First-principles data

Calculations on CsSnSbTe3 [P21/m] (light: sun, lifetime: 1, gap: G0W0, bands: semilocal) with a photovoltaic cell's simulation (drift-diffusion, with G0W0's gap and AMSET on r2SCAN's bands) yield a solar cell efficiency of 11.6 %, an open-circuit voltage under solar illumination of 0.51 V, a short-circuit current per unit incident power under solar illumination of 317 mA/W and a FF (solar illumination) of 71 %.